Calculated properties

N diffusion toward the bulk at the W(110) surface, 1.8 N atoms/nm², from its most stable site on the surface to that up to 2.15 Å deep by rev-vdW-DF2 → overall electronic energy barrier (w/o ZPVE) 2.61 eV, shift in activation energy due to zero-point vibrations 0 eV, pre-exponential factor at 300 °C 5e+12 s⁻¹
Si–Sn bond cleavage in SiF$_3$-SnH$_3$ (a cluster model of SiGeSn) by HF in aqueous solution, 3 further explicit waters, etchant at 1 mol/L, associative path by DLPNO-CCSD(T)/CBS//B3LYP-D4 plus ωB97M-V/SMD solvation (remark: this method missed its lab check; in ωB97M-V/SMD it lies below a neighboring minimum, so is no barrier from that side) → ΔG(isolated reactants → H-transfer TS4) at 25 °C 39.9 kJ/mol
the aqueous reaction Si(OH)2(CH3)(OSiH3) + H3PO4 → Si(OH)2(CH3)(OP(O)(OH)2) + SiH3(OH), undissociated molecules at 1 mol/L in pure water, no explicit solvent by r2SCAN-D4/SMD//B3LYP-D4 (remark: checked against only a few measurements) → Δ$_r$G(25 °C) 5.5 kJ/mol
Ag_4 on unpassivated Si(100) p(2×2) (buckled-dimer reconstruction), lowest form found, unreacted with the surface by rev-vdW-DF2 (remark: the same calculation in r2SCAN+rVV10 missed its lab check; may include a change of the surface itself) → binding energy per atom relative to isolated adatoms (positive = bound) 0.20 eV, E$_{detach}$ (one atom to an isolated adatom) 0.55 eV